First-principles data

Within DFT (PBE), ordered Mg0.25Zn0.5Hg0.25Se (Pmm2) (biaxial ε_∥ = +0.5%, (001) plane) is found to have an a-axis lattice constant of 4.201 Å, a unit-cell edge length b of 8.374 Å, a lattice parameter c of 5.951 Å, a mass density of 5.326 g/cm³, a mean distance to the closest neighbouring atom of 2.538 Å and a shortest Mg–neighbor distance in the first coordination shell of 2.589 Å.
Within r2SCAN meta-GGA, Ti2CuAl intermetallic (Pmmm) is found to have an a-axis lattice constant of 2.910 Å, a unit-cell edge length b of 3.890 Å, a lattice parameter c of 5.310 Å, a mass density of 5.145 g/cm³ and a mean distance to the closest neighbouring atom of 2.625 Å.
Within DFT (PBE), Ir5NiIn2C2 (iridium nickel indium carbide) (P4/mbm) is found to have an a-axis lattice constant of 9.807 Å and a lattice parameter c of 2.819 Å.
AgCoBiO4 (silver cobalt bismuth oxide) (R-3) was studied in PBE+U, where its a-axis lattice constant equals 5.397 Å and its lattice parameter c equals 27.38 Å.
Within r2SCAN meta-GGA, CuZn2GaSe4 (copper zinc gallium selenide) (R3m) (biaxial ε_∥ = +2%, (0001) plane) is found to have an a-axis lattice constant of 4.096 Å, a lattice parameter c of 38.54 Å, a mass density of 5.160 g/cm³, a mean distance to the closest neighbouring atom of 2.421 Å, a shortest Se–neighbor distance in the first coordination shell of 2.380 Å and a maximum distance from Se to its first-shell neighbors of 2.653 Å.
Within r2SCAN+D3(BJ), NbNBr (Pmn21) is found to have an a-axis lattice constant of 3.241 Å, a unit-cell edge length b of 7.958 Å, a lattice parameter c of 4.958 Å, a mass density of 4.852 g/cm³, a mean distance to the closest neighbouring atom of 2.130 Å and a shortest N–neighbor distance in the first coordination shell of 1.867 Å.
rock-salt tantalum monocarbide (Fm-3m) was studied in DFT (PBE), where its a-axis lattice constant equals 4.475 Å, its mass density equals 14.30 g/cm³, its mean distance to the closest neighbouring atom equals 2.237 Å, its shortest C–neighbor distance in the first coordination shell equals 2.237 Å and its maximum distance from C to its first-shell neighbors equals 2.237 Å. In the lab, it shows a = 4.454 Å (cubic) and a density of 14.48 g/cm³ (fcc).
Within DFT (PBE), Nb4BPTe2 (P-3m1) is found to have an a-axis lattice constant of 3.608 Å, a lattice parameter c of 12.86 Å, a mass density of 7.660 g/cm³, a mean distance to the closest neighbouring atom of 2.514 Å, a shortest P–neighbor distance in the first coordination shell of 2.425 Å and a maximum distance from P to its first-shell neighbors of 2.425 Å.